Calculated properties

According to B3LYP-D4/C-PCM with no outer waters, the [Ba(C6H5O7)(OH)(H2O)6]²⁻ anion in water (distorted bicapped square antiprismatic, singlet, ligand bound by 1 alcohol OH and 2 carboxyl O, protonated at coordinated alcohol O; ligand, in any protonation state: citrate) has a Ba–OH (ligand alcohol) bond distance of 2.713 Å, a length of the shortest bond between Ba and a carboxyl O of the ligand of 2.727 Å, a largest distance from Ba to a coordinated carboxyl O atom of 3.097 Å, a shortest Ba–OH2 bond length of 2.860 Å, a longest Ba–OH2 bond length of 2.950 Å and a Ba–O distance to the hydroxido ligand of 3.355 Å.